{"compound": "amorphous InGaZnO_x (In/Ga/Zn molar ratio 1/2/1)", "system": "O atom (bonded to 2 Ga and 1 Zn; 2.58 Å from the defect) at interstitial H (charge -1; as H on metal; nearest metals Ga at 1.6 Å, Ga at 2.7 Å, Zn at 2.7 Å, Zn at 3.0 Å and Zn at 3.3 Å)", "method": "r2SCAN", "remark": "such values missed their lab check; a learned potential made the glass; usually not the lowest form at this charge", "oxygen-17 quadrupolar coupling C_Q [MHz]": 4.65, "electric-field-gradient (EFG) asymmetry η": 0.50}
{"compound": "fluorinated (-111)-oriented slab of monoclinic HfO2 with 18.3 × 10¹⁴ fluorine atoms per cm²", "system": "reaction Hf(CH3COO)3* + F* → Hf vacancy + HfF(CH3COO)3(g) at a top Hf atom (originally bonded to 6 F; already out on the surface, 6.3 Å from its lattice site), with surface reconstruction, 1.31 nm² surface cell", "method": "r²SCAN+rVV10", "remark": "not checked against measurements; includes a rearrangement of the surface; the last uptake includes an O atom's return to its site; the surface has many rebuilt forms, and lower ones may exist; the surface is metastable, as it has a lower form", "etch product desorption energy [eV]": 4.10}
{"compound": "amorphous Ru35Zr65 (a-Ru35Zr65)", "system": "melt-and-quench structure, atoms held fixed", "method": "PBEsol + Kubo-Greenwood", "remark": "the same calculation in r2SCAN missed its lab check on glasses; not fully relaxed; a learned potential made the glass", "ρ0 [μΩ cm]": 140}
{"compound": "SiO2 on fully strained Si0.75Ge0.25(001) (a∥ = a_Si)", "system": "Si dangling bond (backed by two Si and one Ge, a centre of the Pb family) with added OH near the interface, 0.9 Å deep in Si0.75Ge0.25, measured from interface 1", "method": "HSE06", "remark": "one site in one model; the site was built around H, so may be tight; a lower structure may be missing; includes a wider rearrangement of the stack; not checked against measurements", "passivation energy relative to molecular O2 and H2, EF at Si0.75Ge0.25 mid-gap, negative when exothermic [eV]": -4.52, "H2O-based passivation reaction energy with 1/2 H2 by-product (negative if exothermic), Fermi energy at mid-gap of Si0.75Ge0.25 [eV]": -1.90}
{"compound": "amorphous Ga-Zn oxide (Ga:Zn = 1:5)", "system": "O vacancy holding one H (charge 0; as H on metal; the missing O was bonded to 4 Zn; nearest metals Zn at 1.9 Å, Zn at 1.9 Å, Zn at 2.2 Å, Zn at 2.7 Å and Zn at 2.9 Å)", "method": "HSE06 on r²SCAN geometries", "remark": "not checked against measurements; a learned potential made the glass; it may ionize in a larger cell; this form is never the stable one in HSE06", "square root of the second central moment of the full EPR spectrum due to In, Ga and H hyperfine interactions [mT]": 2.7, "standard deviation of the complete electron paramagnetic resonance line shape from hyperfine coupling to all indium, gallium and hydrogen nuclei but the single largest contributor [mT]": 2.1, "normalized participation ratio of the spin density (~150-atom cell)": 0.049}
{"compound": "Al2O3 on Si(001)", "system": "O atom (bonded to 1 H at 0.98 Å and 2 Al at 1.86 to 1.93 Å; bonded to the added H; 2.3 Å into the amorphous Al2O3 from the interface) at an O vacancy with added 2 H (charge +2; 1.0 Å into the amorphous Al2O3 from the interface) in a stack", "method": "PBEsol ΔSCF on HSE06 geometries", "remark": "atoms' shifts narrowly missed their lab check; one small model of the interface; includes a wider rearrangement of the stack; the passivant doesn't stay bonded at the defect", "oxygen 1s binding energy minus its average over the interior of the amorphous Al2O3 lacking the defect [eV]": 1.84, "initial-state O 1s CLS vs. the mean line of the defect-free a-Al2O3 interior [eV]": 1.75, "core-hole relaxation contribution to the O 1s chemical shift vs. the defect-free a-Al2O3 interior average [eV]": 0.09}
{"compound": "amorphous In-Zn oxide (In:Zn = 1:1)", "system": "O atom (bonded to 3 In and 1 Zn; 3.03 Å from the defect) at an O vacancy with one H 4.6 Å away (charge -1; as H on metal; the missing O was bonded to 3 In and 1 Zn; the metals nearest to the vacant site are In at 1.7 Å, In at 2.3 Å, In at 2.5 Å, In at 2.5 Å and Zn at 3.5 Å)", "method": "r2SCAN", "remark": "such values missed their lab check; a learned potential made the glass; it may ionize in a larger cell; metals trap two of the electrons, and in HSE06 such forms are almost never as stable as charge +1", "oxygen-17 quadrupolar coupling C_Q [MHz]": 4.10, "electric-field-gradient (EFG) asymmetry η": 0.70}
{"compound": "PtSSe-on-PtSe2 bilayer, AbC CbA stacked, with the PtSSe layer ordered S-Pt-Se upward", "system": "stacking order: bottom → top, anions: uppercase, in-plane lattices: strained to match", "method": "optB86b-vdW", "remark": "not checked against measurements", "potential step (top vacuum minus bottom vacuum) [mV]": 584.4}
{"compound": "α-germanium", "system": "interstitial vanadium, at the measured lattice, charge +1, spin 2, about Td symmetry, nucleus: Ge with 4 Ge at 2.45 Å, 4.71 Å from the atom with the most spin, mean of 12 alike", "method": "HSE06", "remark": "a mean over unlike nuclei or directions; the isotropic part lacks core polarization", "smallest-magnitude principal value of the ⁷³Ge hyperfine tensor [MHz]": -1.38, "⁷³Ge hyperfine principal value A2 (ordered by magnitude) [MHz]": -1.40, "⁷³Ge principal hyperfine coupling constant (largest in magnitude) [MHz]": -1.44}
{"compound": "bare rutile SnO2(110)", "system": "ordered monolayer of the carboxylic acid C12H24O2 (R-COOH → RCOO* + H*, R = undecyl, H* on a surface anion), 2.33 molecules per nm², 1 per cell", "method": "r²SCAN+rVV10 on rev-vdW-DF2 geometries", "remark": "not checked against measurements; sensitive to the slab's thickness", "energy of reaction per attached molecule starting from the unfunctionalised substrate and the gas (negative if downhill) [eV]": -3.72}
{"compound": "amorphous InZnO_x (In/Zn = 1/5)", "system": "Zn atom (bonded to 4 O; 2.32 Å from the defect) at an O vacancy holding two H (charge +2; as one H on metal and a hydroxyl; the missing O was bonded to 4 Zn; nearest metals Zn at 1.7 Å, Zn at 2.0 Å, Zn at 2.2 Å, Zn at 2.6 Å and In at 3.1 Å)", "method": "HSE06 on r²SCAN geometries", "remark": "such values missed their lab check; a learned potential made the glass; includes a lasting rearrangement of the glass", "⁶⁷Zn quadrupolar coupling constant C_Q [MHz]": -15.1}
{"compound": "W-doped InGaZnO4 (R3m, 4% of Ga sites, 4.9×10²⁰ cm⁻³)", "system": "Ga, Zn in separate layers, ordered array of neutral dopants, undoped-host r2SCAN cell, site point group 3m, SOC off", "method": "TASK on r²SCAN geometries", "remark": "not checked against measurements; another form is close in energy, and other methods may prefer it", "doped-to-undoped band velocity ratio at the Fermi surface, corrected for supercell band folding": 0.99, "unfolded spectral weight at the Fermi wave vector kF [%]": 99, "W contribution to the band at the Fermi level [%]": 0.4, "Fermi-surface band character from the original atom on the dopant site, before substitution [%]": 0.8}
{"compound": "rutile germania", "space_group": "P4_2/mnm", "system": "point defect Ag(Ge), net magnetization 1 μB (q = 0), 2 μB (q = -1)", "method": "HISS", "remark": "such values missed their lab check", "Franck–Condon shift dFC in charge state 0, from the geometry of charge state -1 [eV]": 0.98, "Huang–Rhys factor in charge state 0, starting from the geometry of charge state -1": 13, "ħω_eff, charge state q = 0, along the 0/-1 configuration coordinate [meV]": 67, "Franck–Condon shift dFC in charge state -1, from the geometry of charge state 0 [eV]": 1.08, "Huang–Rhys factor in charge state -1, starting from the geometry of charge state 0": 15, "ħω_eff, charge state q = -1, along the 0/-1 configuration coordinate [meV]": 68}
{"compound": "amorphous Si2N2O with 1.7 NH2, 3.4 OH and 3.4 NH per nm², after adsorbing 3.4 HF per nm²", "system": "1.18 nm² cell", "method": "r²SCAN+rVV10", "remark": "a rebuilt layer, which a real surface needn't reach; one patch of a glass that a learned potential made; the starting surface has a lower form", "mean net atomic charge (Bader) before modification, surface Si that gains 1 added F neighbours [e]": 3.28, "mean atoms-in-molecules (AIM) Bader charge after the modification for surface Si having 1 added F in its coordination shell [e]": 3.31, "mean length of the intact back bonds to N, O before the modification (surface Si bonded to 1 F of the added atoms) [Å]": 1.697, "mean length of the intact back bonds to N, O after the modification (surface Si bonded to 1 F of the added atoms) [Å]": 1.676}
{"compound": "4H-silicon carbide", "space_group": "P6_3mc", "system": "substitutional vanadium impurity at the Si site paired with a substitutional P impurity at the Si site, 4H polytype, charge +1, spin 1/2, on the quasi-cubic site of Si and the quasi-cubic site of Si, about C1 symmetry, nucleus: P with 4 C at 1.78 to 1.82 Å, part of the defect, 3.12 Å from the atom with the most spin", "method": "HSE06", "remark": "the isotropic part lacks core polarization", "smallest-magnitude principal value of the ³¹P hyperfine tensor [MHz]": 70.5, "³¹P A-tensor principal component of second-largest magnitude [MHz]": 71.3, "³¹P HFC Azz (principal value of largest magnitude) [MHz]": 86.6}
{"compound": "HfO2 (amorphous)", "system": "one triplet O2 molecule, energetically preferred site in one glass model, centered 1.98 Å from the nearest atom of the unperturbed network, closest approach O–O at 2.16 Å", "method": "r²SCAN on r²SCAN+rVV10 geometries", "remark": "not checked against measurements; a learned potential made the glass; the search can miss sites where the gas takes an electron or reacts; the gas is partly an ion, which semilocal DFT favours; some of the gas's spin passes to the glass", "incorporation energy relative to the isolated gas species (negative if bound) [eV]": 1.56}
{"compound": "reaction Rh(EtCp)(chd)* → Rh(chd)* + (EtCp)* on Rh(111) precovered with 7.6 CO per nm²", "system": "1.57 nm² cell, chd: 1,3-cyclohexadiene", "method": "harmonic transition-state theory on rev-vdW-DF2", "remark": "this method missed its lab check on clean surfaces' barriers; a lower path may have been missed; DFT didn't follow the whole path; may be too fast, as any rise to the separated fragments isn't counted", "log10(kf/s⁻¹) at 200 °C": 7.4, "log10(kf/s⁻¹) at 300 °C": 8.1, "log10(kf/s⁻¹) at 400 °C": 8.7}
{"compound": "amorphous InGaO_x (In/Ga = 1/5)", "system": "Ga atom (bonded to 5 O at 1.88 to 1.97 Å), quenched structure 7, no defects", "method": "r2SCAN", "remark": "such values missed their lab check; a learned potential made the glass", "⁷¹Ga quadrupolar coupling constant C_Q [MHz]": 19.6, "electric-field-gradient (EFG) asymmetry η": 0.18}
{"compound": "step HCl* → Cl* + H* on the Si-terminated NbSi2(10-12) surface with a Cl precoverage of 9.1 nm⁻²", "system": "1.53 nm² surface supercell", "method": "optB88-vdW//rev-vdW-DF2", "remark": "the same calculation in rev-vdW-DF2 missed its lab check on clean surfaces' barriers; the surface itself rearranges; the layer rearranges into a lower form than its reference; the layer has a lower arrangement that the search missed; counts from the reactant's rearranged layer; the search may have missed a lower arrangement of the layer; may include a further rebuilding of the surface", "forward activation barrier from the adsorbed reactant [eV]": 0.93}
{"compound": "RuO2", "space_group": "P42/mnm", "system": "C migration by the interstitial mechanism", "method": "RPBE on rescaled r²SCAN geometries", "remark": "not checked against measurements; run without spin, though r2SCAN would give the crystal moments; one hop wasn't confirmed by a DFT saddle, so a barrier may be higher", "3D migration energy barrier Em without zero-point correction [eV]": 1.07, "3D diffusion barrier with r2SCAN zero-point correction [eV]": 1.04}
{"compound": "Fe_In near the a-HfO2/a-In3GaZn2O8 interface", "system": "site in the amorphous In3GaZn2O8 film, 0.7 Å off interface 2, CN = 6 (O)", "method": "HISS", "remark": "one site in one model; the glass itself may hold the carrier", "thermodynamic transition level ε(0/-1) relative to the valence band maximum of amorphous In3GaZn2O8 [eV]": 2.96}
{"compound": "single Li atom on free-standing ML 1H-WSe2 with an in-plane Se divacancy, both vacancies in the top face at adjacent sites", "system": "adsorption from the upper side, relaxed", "method": "r²SCAN+rVV10", "shortest Li-Se distance [angstrom]": 2.84}
{"compound": "amorphous InGaO_x (In/Ga = 1/2)", "system": "Ga atom (bonded to 5 O; 3.02 Å from the defect) at an O vacancy (charge 0; the missing O was bonded to 3 Ga; nearest metals Ga at 1.5 Å, Ga at 1.5 Å, Ga at 2.4 Å, Ga at 3.0 Å and Ga at 3.0 Å)", "method": "HSE06 on r²SCAN geometries", "remark": "such values missed their lab check; a learned potential made the glass", "⁷¹Ga quadrupolar coupling constant C_Q [MHz]": -7.3}
{"compound": "amorphous InZnO_x (In/Zn = 2/1)", "system": "In atom (bonded to 6 O; to 5 O without the defect; 3.88 Å from the defect) at an O vacancy holding two H (charge 0; as two H on metals; the missing O was bonded to 3 In and 1 Zn; nearest metals In at 2.0 Å, In at 2.1 Å, In at 2.4 Å, Zn at 2.7 Å and In at 3.3 Å)", "method": "r2SCAN", "remark": "such values missed their lab check, which had only other elements; a learned potential made the glass", "¹¹⁵In quadrupole coupling C_Q (eQV_zz/h) [MHz]": -161, "electric-field-gradient (EFG) asymmetry η": 0.52}
{"compound": "the reaction CH3CHCH2N(CH3)CH3* → CH3CHCHN(CH3)CH3* + H* on Al/Cu-terminated θ-CuAl2(101)", "method": "rev-vdW-DF2", "remark": "this method missed its lab check", "forward activation barrier from the adsorbed reactant [eV]": 1.11}
{"compound": "boundary diffusion of the substitutional-Ti/Rh-site-vacancy pair along the Σ3 (112) symmetric tilt boundary with [1-10] tilt axis in CsCl-type RhAl", "method": "r2SCAN", "remark": "not checked against measurements; a path might leave an antisite behind", "energy barrier to migration along [1-10] [eV]": 3.20}
{"compound": "amorphous In-Ga-Zn oxide (In:Ga:Zn = 1:1:2)", "system": "O atom (bonded to 3 In at 2.02 to 2.15 Å), defect-free, quenched sample 7", "method": "HSE06 on r²SCAN geometries", "remark": "such values missed their lab check; a learned potential made the glass", "oxygen-17 quadrupolar coupling C_Q [MHz]": 4.72}
{"compound": "Sc2O3 (amorphous)", "system": "one He atom, lowest-energy site in one cell, centered 2.19 Å from the nearest atom of the pristine glass, shortest contact He–O 2.31 Å", "method": "rev-vdW-DF2 on r²SCAN+rVV10 geometries", "remark": "not checked against measurements; a learned potential made the glass", "incorporation energy relative to the isolated gas species (negative if bound) [eV]": 0.68}
{"compound": "B-niobium(V) oxide", "space_group": "C2/c", "system": "point defect Ce(Nb), μi = μi(pure element) for every species", "method": "r²SCAN with HSE06 band edges", "remark": "not checked against measurements", "defect formation energy E^f for a mid-gap Fermi level [eV]": 0.24, "ground-state defect charge for EF − EV = Eg/2 [e]": -1}
{"compound": "sapphire (aluminum oxide)", "system": "point defect Hg(Al), net magnetization 1 μB (q = +2), 2 μB (q = +1)", "method": "DD-r²SCAN", "(2+/+) level relative to the valence band maximum [eV]": 1.03, "(2+/+) level's depth below the conduction band minimum [eV]": 9.12}
{"compound": "α-cristobalite SiO2(101) with a single-silanol density of 4.9 nm⁻²", "system": "band of the O-H stretch of hydrogen-bonded OH bonded to Si (one mode per cell) at the reacting site after the step O-HfCl3* + H2S → O-HfCl2(SH)* + HCl (earlier: HfCl4 binds at O-H and loses Cl as HCl), 1.6 nm² supercell", "method": "r²SCAN+rVV10", "remark": "such values missed their lab check in r2SCAN+rVV10; the product may have lower forms", "vibrational frequency in the harmonic approximation [cm^-1]": 3396, "harmonic wavenumber ν̃ of the deuterated analogue (D instead of H) [cm^-1]": 2476}
{"compound": "cubic boron nitride", "system": "point defect Cr(B), net magnetization 4 μB (q = -1), 5 μB (q = -2)", "method": "HSE06", "remark": "such values missed their lab check", "Franck–Condon shift dFC in charge state -1, from the geometry of charge state -2 [eV]": 0.43, "Huang–Rhys factor in charge state -1, starting from the geometry of charge state -2": 3.6, "ħω_eff, charge state q = -1, along the -1/-2 configuration coordinate [meV]": 104, "Franck–Condon shift dFC in charge state -2, from the geometry of charge state -1 [eV]": 0.42, "Huang–Rhys factor in charge state -2, starting from the geometry of charge state -1": 3.6, "ħω_eff, charge state q = -2, along the -1/-2 configuration coordinate [meV]": 103}